DFT results

| compound | space group | system | functional | Q_red (first step, Li uptake) [mAh/g] |
|---|---|---|---|---|
| tetragonal NpPuO4 | P4/mmm | metal: Li | r²SCAN | 20 |
| orthorhombic iron tetrafluoride | Fdd2 | metal: Li, start: crystal | r2SCAN+U | 68 |